## Sr₂PdCuAs₄, (110) thin film, about 8 Å thick (on the ordered crystal's own axes), with Ni for the outermost Pd
BEEF-vdW results
calculated band gap: 0.0 eV

## Tl2HSBr, (100) film, about 12 Å thick (on the ordered crystal's own axes)
r²SCAN results
calculated band gap: 2.3 eV

## tetragonal Lu₂SbPO₈ in P4̄2m, #111
GGA-PBEsol results
calculated band gap: 2.6 eV

## RhTeBr in P21/m, sheet, 1 layer
rVV10 results
calculated band gap: 0.6 eV